Simulation summary

We ran DFT-r2SCAN on orthorhombic ZnCrN2 [Pna21] (at 600 kelvin) and found that its frequency below which heat is carried in 100 nm grains (50%) is 85 cm-1 and its frequency below which heat is carried in 100 nm grains (90%) is 212 cm-1.

We ran DFT-r2SCAN on orthorhombic strontium selenogallate [Cccm] and found that its rms displacement along one axis (Ga, 0 K) is 4.4 pm, its rms displacement along one axis (Ga, 300 K) is 10.6 pm, its rms displacement along one axis (Se, 0 K) is 4.4 pm, its rms displacement along one axis (Se, 300 K) is 10.7 pm, its rms displacement along one axis (Sr, 0 K) is 4.8 pm and its rms displacement along one axis (Sr, 300 K) is 12.0 pm.